DFT results

A Co_Si center in sinoite (Si₂N₂O) (charge -1, spin 2, about C1 symmetry, nucleus: Si with 1 O at 1.63 Å and 3 N at 1.68 to 1.74 Å, 2.96 Å from the atom with the most spin) was studied in HSE06, where its net unpaired spin inside the atomic Voronoi polyhedron equals 0.014 electrons, its PAW-sphere s spin population of the atom equals 0.001 electrons, its p contribution to the site's PAW-sphere spin magnetisation equals 0.003 electrons and its d-orbital spin population in the atom's PAW sphere equals 0.006 electrons.
Vanadium (V, which isn't a vacancy) on Hf's site in monoclinic HfO2 (P21/c) (charge -2, spin 3/2, about C1 symmetry, nucleus: V with 6 O at 2.04 to 2.29 Å, part of the defect and with the most spin) was studied in PBEsol on HSE06 geometries, where its net unpaired spin inside the atomic Voronoi polyhedron equals 2.532 electrons.
Within DD-PBE0 on HSE06 geometries, Pt on Si's site next to S on Si's site in diamond cubic Si (Fd-3m) (charge +1, spin 1/2, about C1 symmetry, nucleus: Si with 3 Si at 2.34 to 2.37 Å and 1 Pt at 2.35 Å, 2.35 Å from the atom with the most spin) is found to have a net unpaired spin inside the atomic Voronoi polyhedron of 0.178 electrons.
A Si_N-Hf_Si pair in β-Si₃N₄ (charge 0, spin 1/2, on the N site with 3 Si at a mean 1.74 Å, about C1 symmetry, nucleus: Hf with 4 N at 2.02 to 2.83 Å, part of the defect, 2.68 Å from the atom with the most spin) was studied in HSE06, where its net unpaired spin inside the atomic Voronoi polyhedron equals 0.203 electrons, its PAW-sphere s spin population of the atom equals 0.001 electrons, its p contribution to the site's PAW-sphere spin magnetisation equals 0.008 electrons and its d-orbital spin population in the atom's PAW sphere equals 0.141 electrons.